DFT results

compound  case  functional  remark  result
low-density a-InGaZnO<sub>4</sub> model with ρ = 4.75 g·cm⁻³  Ga atom (bonded to 4 O at 1.77 to 1.89 Å), no defects, quench #3  r2SCAN with semicore states  such values missed their lab check; a learned potential made the glass  gallium-71 quadrupolar coupling C_Q -24.1 MHz
amorphous In-Ga-Zn oxide (In:Ga:Zn = 1:2:1)  Ga atom (bonded to 4 O; 2.99 Å from the defect) at an O vacancy holding one H (charge +1; as H on metal; the missing O was bonded to 1 In, 2 Ga and 1 Zn; nearest metals Zn at 1.9 Å, In at 2.0 Å, Ga at 2.4 Å, Ga at 2.9 Å and Ga at 3.2 Å)  LAK on r2SCAN geometries  such values missed their lab check; a learned potential made the glass; includes a lasting rearrangement of the glass  gallium-71 quadrupolar coupling C_Q 13.0 MHz
amorphous gallium zinc oxide with an atomic Ga:Zn ratio of 5:1  Ga atom (bonded to 5 O; 3.33 Å from the defect) at an O vacancy (charge +2; the missing O was bonded to 1 Ga and 2 Zn; nearest metals Ga at 2.3 Å, Zn at 2.9 Å, Ga at 2.9 Å, Zn at 2.9 Å and Ga at 3.3 Å)  r²SCAN  such values missed their lab check; a learned potential made the glass  gallium-71 quadrupolar coupling C_Q 14.6 MHz; η (EFG) 0.52
amorphous In-Ga oxide (In:Ga = 1:2)  Ga atom (bonded to 5 O; 3.64 Å from the defect) at an O vacancy (charge 0; the missing O was bonded to 4 Ga; nearest metals Ga at 1.8 Å, Ga at 2.1 Å, Ga at 2.3 Å, Ga at 2.3 Å and Ga at 3.2 Å)  r²SCAN  such values missed their lab check; a learned potential made the glass  gallium-71 quadrupolar coupling C_Q -15.8 MHz; η (EFG) 0.81
amorphous In-Ga-Zn oxide (In:Ga:Zn = 2:2:1)  Ga atom (bonded to 4 O; 2.87 Å from the defect) at interstitial H (charge +1; as a hydroxyl; nearest metals Ga at 2.4 Å, In at 2.5 Å, Zn at 2.8 Å, Ga at 2.9 Å and In at 3.4 Å)  LAK on r2SCAN geometries  such values missed their lab check; a learned potential made the glass  gallium-71 quadrupolar coupling C_Q 21.6 MHz
amorphous 3:1:2 indium-gallium-zinc oxide  Ga atom (bonded to 4 O; 2.34 Å from the defect) at interstitial H (charge -1; as H on metal; nearest metals Zn at 1.8 Å, In at 1.8 Å, Ga at 2.3 Å, Zn at 2.6 Å and In at 3.5 Å)  HSE06 on r2SCAN geometries  such values missed their lab check; a learned potential made the glass; usually not the lowest form at this charge  gallium-71 quadrupolar coupling C_Q 20.3 MHz
amorphous 1:3:6 indium-gallium-zinc oxide  Ga atom (neighbours O at 1.82, 1.84 and 1.85 Å; H at 1.70 Å; nearest metal Zn at 2.95 Å; 1.7 Å from the defect) at an O vacancy holding one H (charge +1; as H on metal; the missing O was bonded to 1 In, 1 Ga and 2 Zn; nearest metals Ga at 1.9 Å, Zn at 2.0 Å, Zn at 2.4 Å, In at 2.8 Å and Zn at 3.6 Å)  LAK on r2SCAN geometries  such values missed their lab check; a learned potential made the glass  gallium-71 quadrupolar coupling C_Q 25.3 MHz; η (EFG) 0.16
amorphous gallium zinc oxide with an atomic Ga:Zn ratio of 1:1  Ga atom (bonded to 4 O at 1.80 to 1.93 Å), no defects, quench #2  LAK on r2SCAN geometries  such values missed their lab check; a learned potential made the glass  gallium-71 quadrupolar coupling C_Q 19.0 MHz
amorphous 4:2:3 indium-gallium-zinc oxide  Ga atom (bonded to 4 O; 3.83 Å from the defect) at an O vacancy (charge 0; the missing O was bonded to 2 In and 2 Ga; nearest metals Ga at 1.5 Å, Ga at 1.9 Å, In at 2.4 Å, In at 2.5 Å and Zn at 3.5 Å)  r²SCAN  such values missed their lab check; a learned potential made the glass; it may ionize in a larger cell  gallium-71 quadrupolar coupling C_Q -7.2 MHz; η (EFG) 0.70
amorphous Ga-Zn oxide (Ga:Zn = 2:1)  Ga atom (bonded to 4 O at 1.82 to 1.86 Å) (the higher in coupling of 2 such), defect-free, quenched sample 1  r2SCAN with semicore states  such values missed their lab check; a learned potential made the glass  gallium-71 quadrupolar coupling C_Q 15.0 MHz
Ga<sub>2</sub>O<sub>3</sub> in the amorphous phase  Ga atom (bonded to 4 O; 3.29 Å from the defect) at interstitial H (charge -1; as a hydroxyl; nearest metals Ga at 2.6 Å, Ga at 2.6 Å, Ga at 2.8 Å, Ga at 2.9 Å and Ga at 3.1 Å)  LAK on r2SCAN geometries  such values missed their lab check; a learned potential made the glass; metals trap two of the electrons, and in HSE06 such forms are almost never as stable as charge +1; includes a lasting rearrangement of the glass  gallium-71 quadrupolar coupling C_Q 17.4 MHz
amorphous 2:1:1 indium-gallium-zinc oxide  Ga atom (bonded to 4 O at 1.83 to 1.91 Å), no defects, quench #4  LAK on r2SCAN geometries  such values missed their lab check; a learned potential made the glass  gallium-71 quadrupolar coupling C_Q 17.4 MHz
amorphous In-Ga oxide (In:Ga = 1:5)  Ga atom (bonded to 4 O; 2.64 Å from the defect) at an O vacancy holding two H (charge +2; as one H on metal and a hydroxyl; the missing O was bonded to 3 Ga; nearest metals Ga at 2.0 Å, Ga at 2.2 Å, Ga at 2.6 Å, Ga at 3.2 Å and Ga at 3.4 Å)  HSE06 on r2SCAN geometries  such values missed their lab check; a learned potential made the glass  gallium-71 quadrupolar coupling C_Q 15.5 MHz
amorphous 1:4:1 indium-gallium-zinc oxide  Ga atom (bonded to 5 O; 3.18 Å from the defect) at an O vacancy holding two H (charge +2; as one H on metal and a hydroxyl; the missing O was bonded to 3 Ga; nearest metals Ga at 1.8 Å, Ga at 2.4 Å, Ga at 2.8 Å, Ga at 2.9 Å and Ga at 3.1 Å)  LAK on r2SCAN geometries  such values missed their lab check; a learned potential made the glass; the sign means little, as η is near 1  gallium-71 quadrupolar coupling C_Q -6.0 MHz
amorphous indium gallium oxide with an atomic In:Ga ratio of 1:1  Ga atom (bonded to 5 O at 1.82 to 2.13 Å), no defects, quench #1  r²SCAN  such values missed their lab check; a learned potential made the glass  gallium-71 quadrupolar coupling C_Q 17.3 MHz; η (EFG) 0.03